Calculated properties

According to GGA-PBEsol, the Ti-Co compound Ti7Co3 (P63mc) has an average DOS within approximately ±0.4 eV of the Fermi level of 1.239 states/eV per atom.